Computed values

* rhombohedral strontium silver telluride (Sr5Ag6Te2) (R-3m), wavelength: 633, thickness: 10: r²SCAN+rVV10 chroma C* 27, share of sunlight that a flat surface absorbs 50 %, transmittance of daylight through a film 10 nm thick 59 %, width of the hyperbolic range of photon energy 0.57 eV, contrast of the reflectance between polarisations at 633 nm 31 points